LAK on r²SCAN geometries predicts that an In atom (neighbours O at 2.06, 2.11, 2.20, 2.23 and 2.43 Å; nearest metal Ga at 3.08 Å; 2.0 Å from the defect) at an O vacancy (charge +1; the missing O was bonded to 2 In and 1 Ga; nearest metals In at 1.9 Å, In at 2.0 Å, Ga at 2.3 Å, Ga at 3.6 Å and Ga at 3.6 Å) in amorphous indium gallium oxide with an atomic In:Ga ratio of 1:1 (remark: a learned potential made the glass; this form is never the stable one in HSE06) has an atomic s spin population ρ$_{s}$ in the PAW sphere of 0.032 electrons, an α minus β p-electron population in the atom's PAW sphere of 0.033 electrons and a d component of the site-projected spin magnetisation (PAW sphere) of 0.008 electrons.

LAK on r²SCAN geometries predicts that an In atom (neighbours O at 2.07, 2.07, 2.16, 2.19 and 2.37 Å; nearest metal In at 3.32 Å; 2.62 Å from the defect) at an O vacancy (charge +1; the missing O was bonded to 4 In; nearest metals In at 2.1 Å, In at 2.2 Å, In at 2.6 Å, In at 2.6 Å and In at 3.7 Å) in amorphous multicomponent oxide with In, Ga and Zn cations in a mole ratio of 3:1:1 (remark: a learned potential made the glass; the structure isn't a minimum in HSE06; it may ionize in a larger cell; this form is never the stable one in HSE06) has an atomic s spin population ρ$_{s}$ in the PAW sphere of 0.003 electrons, an α minus β p-electron population in the atom's PAW sphere of -0.001 electrons and a d component of the site-projected spin magnetisation (PAW sphere) of 0.001 electrons.